DFT results

substitutional Nb at the Ni site 0.7 Å below the Si-terminated NiSi$_{2}$(111) surface / rev-vdW-DF2 / height of Nb above the clean surface's top atoms: -0.33 Å / displacement of Nb from the lattice site: 0.39 Å / distance from Nb to the nearest Si: 2.56 Å / Bader charge of Nb: 0.75 e / largest displacement of a host atom: 0.49 Å
Nb in place of one Ti atom 4.7 Å below the Si-terminated C54-TiSi2(111) surface, axes a < b < c / rev-vdW-DF2 (remark: the clean surface is partly reconstructed; run without spin, though it may be magnetic) / height of Nb above the clean surface's top atoms: -4.68 Å / displacement of Nb from the lattice site: 0.01 Å / distance from Nb to the nearest Si: 2.58 Å / Bader charge of Nb: 0.71 e / largest displacement of a host atom: 0.05 Å